Simulation summary

We ran HSE06-D3(BJ)//r2SCAN+rVV10 with a ωB97M-V cluster correction on the etch step (*O)SiF3 + CH3F(g) → *OCH3 + SiF4(g) (CH3F breaking the last Si-O back bond; once the site has reacted with 1 HF) on amorphous SiO2 with 4.1 F per nm² (at the Si that starts bonded to F at 1.56, F at 1.57, F at 1.57 and O at 1.61 Å, whose 1.61 Å bond breaks, 1.45 nm² cell) (remark: not checked against measurements; one patch of a glass that a learned potential made; one site of one small amorphous model; the surface is metastable, as it has a lower form) and found that its reactant adsorption energy (negative if bound) is -0.17 eV, its energy of reaction for infinitely separated reactants and products is -0.03 eV and its energy of reaction from infinitely separated reactants to surface-bound products prior to desorption is -0.42 eV.
We ran ωB97M-V//r2SCAN+rVV10 on the reaction GeH4(g) + Cl* → H* + GeH3Cl(g) (exchange with a surface group; the two bonds swap partners) at a surface Si atom on chlorine-passivated silicon (001) 2×1 surface at −1.5% strain parallel to the surface (2.29 nm² supercell) (remark: not checked against measurements) and found that its adsorption energy before reaction (negative if bound) is -0.16 eV, its E_rxn (separated products vs. separated reactants) is 0.23 eV and its E_rxn with the gaseous product still adsorbed, relative to the separated reactants is 0.18 eV.